Computed values

Formula & Symmetry & System & Theory & Remark & Result \\
\hline
CoGa2La3 & C2/c, no. 15 & - & r²SCAN & - & plasma frequency 2.46 eV; root mean square (RMS) electron velocity on the Fermi surface 2.76 ×10⁵ m/s; resistivity–mean free path product (ρλ) 24.1 ×10⁻¹⁶ Ω m²; smallest principal plasma frequency 2.39 eV; maximum Drude plasma frequency 2.59 eV; best-axis ρλ 21.5 ×10⁻¹⁶ Ω m² \\
CaO6Sc2Ti & R3, no. 146 & lanthanum incorporated on the calcium sublattice, in the growth that favours it most & r2SCAN with HSE06 band edges & further charges may be stable & defect formation energy at mid-gap -0.57 eV \\
X2-yttrium monosilicate & C2/c, no. 15 & hole carriers & r2SCAN + spin-orbit coupling & - & peak thermoelectric power factor per relaxation time at 600 K 14 ×10¹⁰ W/(m K² s); peak thermoelectric power factor per relaxation time at 900 K 15 ×10¹⁰ W/(m K² s) \\
rock-salt cadmium(II) oxide & - & sulfur incorporated on the oxygen sublattice & r2SCAN with HSE06 band edges & further charges may be stable & ε(0/2+) − E_v 0.01 eV; E_c − ε(0/2+) 0.89 eV \\
KLaTe2(01-12)/Zr3GeO8(101) interface & - & - & r2SCAN+rVV10 with HSE06 band edges & this method missed its lab check & band offset VBM(KLaTe2) − VBM(Zr3GeO8) 3.18 eV; band offset CBM(KLaTe2) − CBM(Zr3GeO8) -0.58 eV \\
orthorhombic scandium molybdate & - & hole carriers & r2SCAN + spin-orbit coupling & The holes are so heavy that they may hop rather than move in bands, which the calculation assumes & peak thermoelectric power factor per relaxation time at 600 K 7.7 ×10¹⁰ W/(m K² s); peak thermoelectric power factor per relaxation time at 900 K 8.2 ×10¹⁰ W/(m K² s) \\
AuC2SbV4 & P-6m2, no. 187 & - & r2SCAN + spin-orbit coupling & - & magnetocrystalline anisotropy K 0.15 MJ/m³; magnetic anisotropy energy (MAE) 0.048 meV per magnetic atom \\
CuAu(101) bonded to LaInO3(010) (orthorhombic perovskite type) & - & - & r2SCAN+rVV10 with HSE06 band edges & - & E_c − E_F at the interface 2.34 eV \\